First-principles data

Ca4CdSe5 (No. 166) / r2SCAN + SOC / hole-band spin splitting: 0.00 meV / valence-band spin-splitting coefficient α: 0.00 eV Å / spin splitting of the conduction band: 0.00 meV / linear spin-splitting coefficient of the conduction band: 0.00 eV Å
V2RuN (No. 160) / DFT (r2SCAN) / absolute value of the nuclear quadrupole coupling constant of nitrogen: 0.228 MHz / frequency of the uppermost N NQR line: 0.171 MHz
Ti4CN3 (R-3m) / DFT (r2SCAN) / R(450 nm): 27 % / R(550 nm): 27 % / R(633 nm): 46 % / R(650 nm): 54 %
FeCu4Zn5 (No. 123) / DFT (r2SCAN) / normalized volume derivative of the magnetic moment, (V/M)(dM/dV): 0.58 / incompressibility K: 133 GPa